We ran DSH on Rb$_{2}$HgTe (space group Fm$\bar{3}$m, #225) and found that its calculated band gap is 2.92 eV.